Simulation summary

| crystal | space group | system | theory | remark | result |
|---|---|---|---|---|---|
| amorphous In-Zn oxide (In:Zn = 1:2) | - | Zn atom (bonded to 4 O; 3.61 Å from the defect) at interstitial H (charge -1; as H on metal; nearest metals Zn at 1.7 Å, Zn at 1.8 Å, In at 2.9 Å, Zn at 3.0 Å and Zn at 3.2 Å) | HSE06 on r2SCAN geometries | such values missed their lab check; a learned potential made the glass; usually not the lowest form at this charge | ⁶⁷Zn NMR quadrupolar coupling parameter C_Q -15.6 MHz |
| CuAu-I ordered InGaAs₂ | P4̄m2 | Cu_{Ga}, net spin 1 μB at charge -1 and 0 μB at charge -2 | DFT-HSE06 | such barriers missed their lab check, and real ones can be far lower | classical barrier to electron trapping by the defect in charge state -1, from configuration-coordinate curves 0.01 eV; Marcus-theory energy barrier to electron capture, initial charge -1 0.01 eV; E_b (Marcus), hole capture, q = -2 0.36 eV |
| tetragonal perovskite barium titanate | - | Nb_{Ti}, with the pure elements as reservoirs | DFT-HSE06 | the perfect host is probably unstable at 0 K; a hybrid suits this metal reservoir poorly; not checked against measurements | formation energy ΔE_f with the Fermi level at the center of the bandgap -0.15 eV |
| Hf diffusion along the coincidence interface of Cu(111) with N-terminated TiN(111) | - | matched at 4:3 surface cells, rotated by 30°, TiN strained by -2.4% and -2.4% | DFT-PBEsol | the same calculation in r2SCAN missed its lab check; an idealized interface | Hf_Cu–V_Cu pair migration barrier along [1̄01] 3.93 eV; Hf_Cu–V_Cu pair migration barrier along [12̄1] 3.93 eV |
| reaction Al(CH3)2(Cp)* → Al(CH3)2* + (Cp)* on Al-terminated RuAl(100) | - | - | optB88-vdW//rev-vdW-DF2 | the same calculation in rev-vdW-DF2 missed its lab check; an adsorbate's ring lies on the surface, and has nearly left its metal | activation energy (E_a) relative to the adsorbed reactant state 0.21 eV |
| amorphous indium gallium zinc oxide with an atomic ratio of In:Ga:Zn = 1:3:2 | - | O atom (bonded to 1 In and 2 Zn; 2.63 Å from the defect) at an O vacancy (charge +2; the missing O was bonded to 1 In and 2 Ga; nearest metals Ga at 2.4 Å, In at 2.5 Å, Ga at 2.5 Å, Zn at 2.9 Å and Zn at 3.3 Å) | DFT-r2SCAN | not checked against measurements; a learned potential made the glass; without the cell's charged background, about 0.2 eV higher per unit of positive charge; with the core hole its sign may differ | O 1s binding energy shift without final-state effects, relative to the O average in the defect-free film -0.59 eV; initial-state O 1s core-level shift (CLS) from the same atom's binding energy in the pristine structure 0.06 eV |
| TaN(001)/amorphous HfO₂/TaN(001) with an excess of 4.8 O atoms nm⁻² | - | added O atom (bonded to 1 Ta at 2.02 Å and 2 Hf at 2.12 Å; 1.9 Å into the amorphous HfO2 from the electrode's outer plane) at interstitial O (1.9 Å into the amorphous HfO2 from the electrode's outer plane) in a stack | DFT-r2SCAN | one small model of the interface; the stack has a lower, rebuilt form; includes a wider rearrangement of the stack | O Bader charge (ground state) -1.27 e; change in the atom's electron count on creating its core hole, for bands within about 1 eV of the Fermi level -0.01 |
| a Si vacancy near the interface of nitrided SiO2 on the polar faces of 4H-SiC | - | 1.3 Å into the 4H-SiC from interface 2, the C face, (000-1), of 4H-SiC against nitrided SiO2, at a site bonded to 2 C + 2 N | DFT-r2SCAN | one site in one model; the defect moves or rebonds away from this site; includes a wider rearrangement of the stack; not converged with the cell's size; the same calculation in HSE06 missed its lab check | position of the +2/0 charge transition level relative to the valence-band maximum of 4H-SiC 1.10 eV |
| a single Co adatom on Cu(100) with Ag in a quarter of its top layer | - | - | RPBE | the same calculation in r2SCAN+rVV10 missed its lab check on metal adatoms; the added element's arrangement is assumed | energy of adsorption from the free atom (negative for stable adsorption) -2.447 eV |
| rhombohedral bismuth telluride | R3̄m | Pᵢ | DD-RSH-CAM | a lower state may be missing; a further charge may be stable; this method missed its lab check | q_max (stable charge states) 3 e; minimum stable charge state -1 e |
| copper dialuminide | I4/mcm | Si_Cu-C_i pair, θ phase structure, 96-site supercell, 5.62 Å apart, sharing no host neighbours, C beside 4 Al | DFT-r2SCAN | - | V_rel(pair) − ΣV_rel(isolated defects) 0.0 Å3; maximum displacement d_max of the host atoms 0.18 Å; QTAIM atomic charge q(Si) -2.07 e; nearest Si–Cu separation 2.34 Å; off-centre shift of silicon relative to its lattice site 0.01 Å; QTAIM atomic charge q(C) -2.61 e |
| In-Ga-O in the amorphous phase (In:Ga at. ratio 1:2) | - | O atom (bonded to 2 In and 1 Ga; 2.82 Å from the defect) at an O vacancy (charge 0; the missing O was bonded to 1 In and 2 Ga; nearest metals In at 1.7 Å, Ga at 1.8 Å, Ga at 2.8 Å, Ga at 3.1 Å and In at 3.3 Å) | HSE06 on r2SCAN geometries | such values missed their lab check; a learned potential made the glass; includes a lasting rearrangement of the glass | nuclear quadrupole coupling constant C_Q of ¹⁷O 6.55 MHz |